Crystal & Case & Functional & Remark & Result \\
\hline
bare Rh(111) & O atom (bonded to H and C, and to Rh of the surface; donating an H bond to O) of intact adsorbed hexafluoroacetylacetone (enol), coverage 1.01 per nm² & r2SCAN on r2SCAN+rVV10 geometries & - & ground-state q_Bader(O) -1.17 e; Bader charge on core-ionised O, counting the hole's positive charge -0.77 e; extra electrons in the adsorbate's Bader volumes with the core hole relative to the ground state (overestimate of charge transfer) 0.67 \\
InGaZnO4 in the amorphous phase & In atom (neighbours O at 2.08, 2.09, 2.13, 2.20 and 2.27 Å; nearest metal Zn at 3.11 Å; 2.35 Å from the defect) at an O vacancy (charge +2; the missing O was bonded to 3 In and 1 Zn; nearest metals In at 2.2 Å, In at 2.4 Å, Zn at 2.5 Å, In at 2.5 Å and Zn at 3.1 Å) & HSE06 on r2SCAN geometries & such values missed their lab check, which had only other elements; a learned potential made the glass & nuclear quadrupole interaction constant C_Q(¹¹⁵In) 205 MHz; electric-field-gradient (EFG) asymmetry η 0.13 \\